Simulation summary

Q: What does the Wannier-Mott model (on r2SCAN's masses and permittivity) give for Hg₃Ti₂O₇ [Cmc2₁, orthorhombic]?
A: The binding energy of the exciton by the Wannier-Mott model is 0.101 eV and the radius of the exciton by the Wannier-Mott model is 9.7 Å.

Task: estimate the the Wannier-Mott model (on r2SCAN's masses and permittivity) result for CuHg₂BS₄ [I-4, tetragonal].
Answer: binding energy of the exciton by the Wannier-Mott model 0.011 eV and radius of the exciton by the Wannier-Mott model 66.0 Å

Q: What does the Wannier-Mott model (on r2SCAN's masses and permittivity) give for ThOSe [P4/nmm, tetragonal]?
A: The binding energy of the exciton by the Wannier-Mott model is 0.047 eV and the radius of the exciton by the Wannier-Mott model is 20.0 Å.